Computed values

formula; system; functional; remark; result
gaseous OsO⁺; sextet, cation of: osmium monoxide; PBE0-D3(BJ)//ωB97X-D3(BJ); "the doublet is spin-contaminated, so the true gap may differ much; a ground state's spin is unsure"; sextet-to-doublet electronic energy change 0.45 eV
gaseous Mo(EtCp); name: (ethylcyclopentadienyl)molybdenum; ωB97M-V//ωB97X-D3(BJ); -; "sextet-to-doublet electronic energy change 0.16 eV; ΔE_elec (quartet − sextet) 0.25 eV"
gaseous MoCl2(PMe3)⁻; sextet, anion of: dichloro(trimethylphosphine)molybdenum; PBE0-D3(BJ)//ωB97X-D3(BJ); "the doublet is spin-contaminated, so the true gap may differ much; a ground state's spin is unsure"; sextet-to-doublet electronic energy change 0.46 eV
gaseous Cr(CO)3⁻; sextet, anion of: tricarbonylchromium; r2SCAN-D4//ωB97X-D3(BJ); a ground state's spin is unsure; sextet-to-doublet electronic energy change 0.00 eV